First-principles data

compound & space group & system & functional & result \\
\hline
MoW$_2$N$_3$ & #159 & vanadium on the tungsten site (site 1 of 2), sublattice concentration 1/12 & DFT-PBEsol & density of states within about 0.4 eV of the Fermi energy 0.522 states/eV per atom \\
Zr$_4$TaNbW$_2$C$_8$ & #2 & - & DFT (LDA) & density of states within about 0.4 eV of the Fermi energy 0.321 states/eV per atom \\
ilmenite-type CdSnO$_3$ & - & (11$\bar{2}$0) facet, 11.0 Å thick & DFT-PBE & ionization potential (IP) 6.75 eV \\
MnFeSe$_2$ & #115 & two-dimensional crystal, thickness of 4 layers & DFT-PBEsol & density of states within about 0.2 eV of the Fermi energy 0.895 states/eV per atom; spin polarisation near the Fermi level 0.24 %; max. atomic spin moment m$_s$ 1.830 μ_B \\
AgAu$_3$ & #164 & - & PET-OMat-S (machine-learned potential) & E$_{form}$ -0.03 eV per atom \\
Sc$_2$AlN$_3$ & #164 & carbon on the nitrogen site (next to 3 Al and 3 Sc), sublattice concentration 1/12 & DFT-PBEsol & calculated highest occupied to lowest unoccupied eigenvalue gap 0.000 eV \\
ilmenite-type LiTaO$_3$ & #148 & (11$\bar{2}$0) facet, 7.9 Å thick & DFT-PBE & average nearest-neighbour interatomic distance 1.917 Å; geometric slab thickness excluding atomic radii 8.537 Å; minimum interatomic distance 1.807 Å \\
BaAl$_2$Te$_4$ & #97 & (100) facet, 16.9 Å thick & DFT-HSE06 & calculated VBM–CBM gap 2.41 eV \\